First-principles data

DFT (PBEsol) run on strontium iridium cobalt boride (SrIrCoB2) (I-4m2) finished: volume = 14.7 Å³/atom